Task: estimate the HSE06 at r²SCAN's lattice result for a vacancy of O next to interstitial H in θ-Al2O3 (C2/m) (charge +1, at a 3-fold site of O, Cs symmetry) (remark: the H fills the vacancy).
Answer: smallest bond length r(H–Al) at the defect centre 1.709 Å

Task: estimate the DFT-r2SCAN result for a tellurium substitutional on arsenic next to a hydrogen interstitial in AlAs (aluminum arsenide) (0 charge state, C_3v configuration).
Answer: H–Al bond length at the defect (64-site supercell, single k-point) 1.670 Å and total spin magnetic moment 0 μB